Simulation summary

| Compound | Symmetry | Functional | Remark | Result |
|---|---|---|---|---|
| AgCuLa$_{2}$O$_{2}$Te$_{2}$ | P$\bar{4}$m2, #115 | r2SCAN shifted to the HSE06 gap | - | refractive index at long wavelengths 2.70; electronic permittivity 7.26; refractive index at 589 nm 2.93; birefringence at long wavelengths 0.004; birefringence at 589 nm 0.010; onset of direct absorption at 1 per μm 2.70 eV |
| Zn$_{3}$(PO$_{4}$)$_{2}$·H$_{2}$O | P2$_{1}$/c, #14 | r2SCAN | - | electron density of states mass 0.45 m_e; effective density of conduction states at 300 K 7.7e+18 per cm³; distance to the next conduction band 0.51 eV; hole mass 13 m_e; hole density of states mass 9.4 m_e; effective density of valence states at 300 K 7.2e+20 per cm³ |
| La$_{4}$PSeTe$_{2}$ | P2/m, #10 | r2SCAN+rVV10 | - | shear modulus 36.2 GPa; Young's modulus 92.0 GPa; Poisson ratio 0.27; density 6.22 g/cm³; hydrostatic bulk modulus 67.0 GPa; universal anisotropy index 1.9 |
| Cu$_{3}$Ni$_{2}$Y | P6/mmm, #191 | r2SCAN | - | width of hyperbolic range 0.00 eV; mean interband ε2 from 800 to 2500 nm 50 |
| Ga2Ti2O7 | P21/c | r2SCAN | - | distance to the next valence band 0.17 eV |
| Cs$_{3}$F$_{7}$Mo | P4/mbm, #127 | HSE06 | - | sizes of the largest moments within atomic spheres (Mo) 1.09 μB |
| Al$_{10}$Ba$_{3}$O$_{20}$Pt | C2/m, #12 | r2SCAN | - | bulk over shear modulus 1.90; longitudinal sound speed 6.94 km/s; transverse sound speed 3.86 km/s; mean sound speed 4.29 km/s; Debye temperature 551 K; minimum lattice thermal conductivity 1.5 W/(m K) |
| ScRuPdSn | F-43m | r2SCAN | elastically unstable | density 9.18 g/cm³ |
| Ce$_{2}$K$_{3}$S$_{6}$Y | C2/m, #12 | r2SCAN+rVV10 | - | field gradient Vzz (Y) 1.76 ×10²¹ V/m²; field gradient's asymmetry (Y) 0.02 |
| HfO$_{4}$V | C2/m, #12 | r2SCAN+U | - | gap slope with pressure -14.1 meV/GPa; computed gap slope with log volume 2.07 eV; log moment slope with log volume 0.42; hydrostatic bulk modulus 147 GPa |
| Au$_{2}$Pd$_{3}$Sc | Cmmm, #65 | r2SCAN | - | plasma frequency 4.91 eV; rms Fermi velocity 7.07 ×10⁵ m/s; resistivity times mean free path 15.1 ×10⁻¹⁶ Ω m²; lowest plasma frequency 3.71 eV; highest plasma frequency 5.62 eV; resistivity times mean free path along best axis 11.2 ×10⁻¹⁶ Ω m² |
| Br$_{9}$Ca$_{2}$Cs$_{3}$Tl | P$\bar{3}$m1, #164 | r2SCAN+rVV10 shifted to the HSE06 gap | - | computed onset above band gap 0.17 eV; onset of direct absorption at 10 per μm 0.85 eV; direct absorption at 589 nm 0.12 per μm; efficiency of an ideal solar cell 0.5 μm thick by direct absorption 4.7 % |